Computed values

r²SCAN+rVV10 run on freestanding (101)-oriented HfO2 thin film 6 cation layers thick, cut from the ferroelectric orthorhombic Pca2_1 phase, polar axis c, with 3 H2O taken up on each face and 1 × (H⁺ taken off on the positive face and H⁺ added on the negative face) per 36 Å² cell (remark: not checked against measurements) finished: surface energy (mean of both faces, relative to the crystal and free H2O at 0 K) = -0.09 J/m², energy relative to the bulk monoclinic (P21/c) phase and free H2O at 0 K = 9.4 meV per cation, energy of the crystal that it was cut from relative to the bulk monoclinic (P21/c) phase = 44.8 meV per cation, energy change from the bare film (per cell, taking up H2O, negative if favorable) = -11.073 eV
PBEsol on r²SCAN+rVV10 geometries run on freestanding (001)-oriented ZrO2 thin film 8 cation layers thick, cut from the ferroelectric orthorhombic Pca2_1 phase, polar axis c, 1×2 cell, with 1 × (O²⁻ added on the positive face and O²⁻ taken off on the negative face) per 53 Å² cell (remark: not checked against measurements) finished: surface energy (mean of both faces) = 1.77 J/m², energy relative to the bulk monoclinic (P21/c) phase = 421.1 meV per cation, energy of the crystal that it was cut from relative to the bulk monoclinic (P21/c) phase = 52.3 meV per cation, vacuum level at the polarization's positive face minus that at its negative face = -0.15 eV
HSE06 on r²SCAN+rVV10 geometries run on free-standing (100) slab of antipolar orthorhombic (Pbca) Hf0.5Zr0.5O2 with 3 cation layers, indexed on a 10.0 × 5.2 × 5.1 Å cell, Hf and Zr in alternate planes, bare (remark: not checked against measurements; it may have no barrier to the lower form; only metastable) finished: surface energy (mean of both faces) = 2.11 J/m², energy relative to the bulk monoclinic (P21/c) phase = 1218.3 meV per cation, magnitude of the difference between its faces' vacuum levels = 0.23 eV